Calculated properties

Formula; Symmetry; Functional; Theoretical density [g/cm3]
Fe3TaO7; C2/m, monoclinic; r2SCAN+U+rVV10; 5.26